{"formula": "GaN (gallium nitride)", "case": "Re replacing Ga, in its lowest form at each charge", "xc": "hybrid DFT (HSE06)", "remark": "not checked against measurements", "transition level above the valence band top at a hydrostatic volume change of -1.5% (+1/0) [eV]": 2.859, "transition level above the valence band top at a hydrostatic volume change of +1.5% (+1/0) [eV]": 2.856, "transition level above the valence band top at -2% biaxial strain in the (001) plane (+1/0) [eV]": 2.810, "transition level above the valence band top at +2% biaxial strain in the (001) plane (+1/0) [eV]": 2.771, "transition level above the valence band top at -1% strain under uniaxial stress along [100] in the most favourable orientation (+1/0) [eV]": 2.818, "transition level above the valence band top at +1% strain under uniaxial stress along [100] in the most favourable orientation (+1/0) [eV]": 2.838}
{"formula": "reaction Co(EtCp)2(g) + 2 SiH2I2(g) → CoSi2(s) + 2 cyclo[C(CHCH3)CHCHCHCH](g) + H2(g) + 4 HI(g)", "xc": "rev-vdW-DF2", "remark": "this method missed its lab check, putting depositions too far uphill", "electronic reaction energy [eV]": 2.90, "reaction free energy with each gas at 1 bar (200 °C) [eV]": -0.09, "reaction free energy with each gas at 1 bar (300 °C) [eV]": -0.61, "reaction free energy with each gas at 1 bar (400 °C) [eV]": -1.14}
{"formula": "O vacancy in the near-interface region of amorphous HfO₂ on a single WSe₂ layer", "case": "5.0 Å into the amorphous HfO2 from interface 2, at a site bonded to 3 Hf", "xc": "HISS", "remark": "one site in one model; shallow levels aren't counted; the defect moves or rebonds away from this site; a lower structure may be missing", "stable charge across the gap of monolayer WSe2 [e]": 2}
{"formula": "Σ31 (651)[-111] symmetric tilt grain boundary in bcc Mo", "xc": "r2SCAN + Landauer transport", "remark": "this method missed its lab check; may not be converged", "specific resistance [fΩ m²]": 0.628, "mean electron reflection probability [%]": 42.4, "Landauer conductance per area [×10¹⁵ S/m²]": 0.6751}